DFT results

We ran r2SCAN on Co on the B site in zinc-blende BP (q = +1, 1 unpaired spin) (remark: rough, as its spin state depends on the k-points) and found that its off-center displacement of Co is 0.06 Å.